Simulation summary

[transition-state theory on rev-vdW-DF2//r2SCAN+rVV10] clean (110) facet of W, Mo(C6H6)2 adsorbed on a full inhibitor layer of bis(dimethylamino)dimethylsilane (bound by SiMe2(NMe2)2 → SiC4H12N* + C2H6N*; 1.3 per nm²), less one molecule per cell,, 1.48 nm² cell (remark: not checked against measurements; a structure isn't fully relaxed; with estimated vibrations): activation energy for molecular desorption from the Arrhenius equation at 250 °C = 3.73 eV, log10 of the rate coefficient for molecular desorption in s⁻¹ at 150 °C = -26.9, log10 of the rate coefficient for molecular desorption in s⁻¹ at 250 °C = -18.4, log10 of the rate coefficient for molecular desorption in s⁻¹ at 350 °C = -12.6
[transition-state theory on optB88-vdW//r2SCAN+rVV10] clean (0001) facet of Ru, RuO4 adsorbed on a full inhibitor layer of (dimethylamino)trimethylsilane (bound by SiMe3(NMe2) → SiC5H14N* + ½ H2; 1.9 per nm²), less one molecule per cell,, 1.57 nm² cell (remark: not checked against measurements; with estimated vibrations): activation energy for molecular desorption from the Arrhenius equation at 250 °C = 3.94 eV, log10 of the rate coefficient for molecular desorption in s⁻¹ at 150 °C = -29.2, log10 of the rate coefficient for molecular desorption in s⁻¹ at 250 °C = -20.2, log10 of the rate coefficient for molecular desorption in s⁻¹ at 350 °C = -14.1
[transition-state theory on optB88-vdW//r2SCAN+rVV10] amorphous Si3N4 surface with 4.3 NH2 nm⁻² and 4.3 NH nm⁻², MoO2Cl2 adsorbed on a full inhibitor layer of hexafluoroacetylacetone (enol) (bound by Hhfac + NH2* → C5HO2F6* + NH3; 1.7 per nm²), less one molecule per cell,, 1.16 nm² cell (remark: not checked against measurements; one patch of a glass that a learned potential made; the slab has a lower form; with estimated vibrations): activation energy for molecular desorption from the Arrhenius equation at 400 °C = 1.07 eV, log10 of the rate coefficient for molecular desorption in s⁻¹ at 250 °C = 7.0, log10 of the rate coefficient for molecular desorption in s⁻¹ at 400 °C = 9.3, log10 of the rate coefficient for molecular desorption in s⁻¹ at 550 °C = 10.7
[transition-state theory on HSE06-D3(BJ)//r2SCAN+rVV10] a-Al2O3 (7.2 OH/nm²), pyrrole adsorbed, 1.11 nm² cell (remark: not checked against measurements; includes a surface proton's move; one patch of a glass that a learned potential made; the slab has a lower form): activation energy for molecular desorption from the Arrhenius equation at 250 °C = 0.96 eV, log10 of the rate coefficient for molecular desorption in s⁻¹ at 150 °C = 5.1, log10 of the rate coefficient for molecular desorption in s⁻¹ at 250 °C = 7.3, log10 of the rate coefficient for molecular desorption in s⁻¹ at 350 °C = 8.8, log10 of the rate coefficient for molecular desorption in s⁻¹ at 450 °C = 9.8
[transition-state theory on r2SCAN+rVV10] a-HfO2 (6.7 OH/nm²), HfI4 adsorbed on a full inhibitor layer of butanethiol (bound by BuSH + OH* → C4H9S* + H2O; 3.3 per nm²), 1.19 nm² cell (remark: not checked against measurements; one patch of a glass that a learned potential made; with estimated vibrations): activation energy for molecular desorption from the Arrhenius equation at 250 °C = 1.25 eV, log10 of the pre-exponential factor for molecular desorption in s⁻¹ at 250 °C = 18.9, log10 of the rate coefficient for molecular desorption in s⁻¹ at 150 °C = 4.0, log10 of the rate coefficient for molecular desorption in s⁻¹ at 250 °C = 6.9, log10 of the rate coefficient for molecular desorption in s⁻¹ at 350 °C = 8.8
[transition-state theory on r2SCAN+rVV10] methylated a-SiO2 representing SiOCH, with surface densities of 2.8 nm⁻² for Si-CH3 and 1.4 nm⁻² for OH, HfCl4 adsorbed, 1.45 nm² cell (remark: not checked against measurements; one patch of a glass that a learned potential made; the slab may have a lower form): activation energy for molecular desorption from the Arrhenius equation at 250 °C = 0.88 eV, log10 of the pre-exponential factor for molecular desorption in s⁻¹ at 250 °C = 16.8, log10 of the rate coefficient for molecular desorption in s⁻¹ at 150 °C = 6.3, log10 of the rate coefficient for molecular desorption in s⁻¹ at 250 °C = 8.3, log10 of the rate coefficient for molecular desorption in s⁻¹ at 350 °C = 9.6, log10 of the rate coefficient for molecular desorption in s⁻¹ at 450 °C = 10.6
[transition-state theory on rev-vdW-DF2//r2SCAN+rVV10] bare C54-TiSi2(001), MoO2Cl2 adsorbed on a full inhibitor layer of butanethiol (bound by BuSH → C4H9S* + H*; 5.1 per nm²), less one molecule per cell,, 1.57 nm² cell (remark: not checked against measurements; the slab has a lower form; with estimated vibrations): activation energy for molecular desorption from the Arrhenius equation at 400 °C = 1.62 eV, log10 of the rate coefficient for molecular desorption in s⁻¹ at 250 °C = 2.2, log10 of the rate coefficient for molecular desorption in s⁻¹ at 400 °C = 5.7, log10 of the rate coefficient for molecular desorption in s⁻¹ at 550 °C = 7.9
[transition-state theory on r2SCAN+rVV10] Cu2O(100) with 5.6 bridging OH per 100 Å² (model for the native oxide on copper), bis(ethylcyclopentadienyl)ruthenium adsorbed on a full inhibitor layer of butylphosphonic acid (bound by BuPO3H2 + OH* → PC4H10O3* + H2O; 5.6 per nm²), less one molecule per cell,, 1.43 nm² cell (remark: not checked against measurements; the reference layer relaxed to a lower form; with estimated vibrations): activation energy for molecular desorption from the Arrhenius equation at 250 °C = 0.62 eV, log10 of the pre-exponential factor for molecular desorption in s⁻¹ at 250 °C = 18.2, log10 of the rate coefficient for molecular desorption in s⁻¹ at 150 °C = 10.8, log10 of the rate coefficient for molecular desorption in s⁻¹ at 250 °C = 12.3
[transition-state theory on rev-vdW-DF2//r2SCAN+rVV10] clean (100) surface of TiN, tricarbonyl(trimethylenemethane)ruthenium adsorbed on a full inhibitor layer of butylamine (bound by BuNH2 → C4H10N* + ½ H2; 5.6 per nm²), less one molecule per cell,, 1.78 nm² cell (remark: not checked against measurements; its electronic state is in doubt; with estimated vibrations): activation energy for molecular desorption from the Arrhenius equation at 250 °C = 0.52 eV, log10 of the rate coefficient for molecular desorption in s⁻¹ at 150 °C = 11.3, log10 of the rate coefficient for molecular desorption in s⁻¹ at 250 °C = 12.6
[transition-state theory on rev-vdW-DF2//r2SCAN+rVV10] bare Cu(111), RuO4 adsorbed on a full inhibitor layer of butanethiol (bound by BuSH → C4H9S* + ½ H2; 6.1 per nm²), 1.48 nm² cell (remark: not checked against measurements; the adsorbed precursor is ionized, so this holds only at about one per cell; with estimated vibrations): activation energy for molecular desorption from the Arrhenius equation at 250 °C = 0.69 eV, log10 of the rate coefficient for molecular desorption in s⁻¹ at 150 °C = 7.2, log10 of the rate coefficient for molecular desorption in s⁻¹ at 250 °C = 8.8, log10 of the rate coefficient for molecular desorption in s⁻¹ at 350 °C = 9.8
[transition-state theory on ωB97M-V//r2SCAN+rVV10] model native oxide of W: a-WO3, 4.1 OH nm⁻², butanal adsorbed, 1.46 nm² cell (remark: not checked against measurements; one patch of a glass that a learned potential made): activation energy for molecular desorption from the Arrhenius equation at 250 °C = 0.94 eV, log10 of the rate coefficient for molecular desorption in s⁻¹ at 150 °C = 6.2, log10 of the rate coefficient for molecular desorption in s⁻¹ at 250 °C = 8.3, log10 of the rate coefficient for molecular desorption in s⁻¹ at 350 °C = 9.7, log10 of the rate coefficient for molecular desorption in s⁻¹ at 450 °C = 10.8
[transition-state theory on rev-vdW-DF2//r2SCAN+rVV10] amorphous TiO2 with 4.1 OH per nm², TiCl4 adsorbed on a full inhibitor layer of bis(dimethylamino)dimethylsilane (bound by SiMe2(NMe2)2 + H* → SiC4H12N* + C2H7N; 2.0 per nm²), 1.46 nm² cell (remark: not checked against measurements; one patch of a glass that a learned potential made; with estimated vibrations): activation energy for molecular desorption from the Arrhenius equation at 250 °C = 0.38 eV, log10 of the rate coefficient for molecular desorption in s⁻¹ at 150 °C = 11.6, log10 of the rate coefficient for molecular desorption in s⁻¹ at 250 °C = 12.5, log10 of the rate coefficient for molecular desorption in s⁻¹ at 350 °C = 13.1